RuGe (space group Pm-3m), -1.2% uniaxial strain along [001]
functional: PET-OMat-S (machine-learned potential)
remark: without LO-TO splitting
top optical phonon: 162 cm-1

hexagonal AlBNAs (space group P-6m2)
functional: PBE+D3(BJ)
remark: without LO-TO splitting
top optical phonon: 953 cm-1

PtSe2, sheet
functional: GFN1-xTB (tight binding)
remark: without LO-TO splitting
top optical phonon: 218 cm-1

hexagonal Sn2N2S (space group P63/mmc)
functional: RPBE
remark: without LO-TO splitting
top optical phonon: 527 cm-1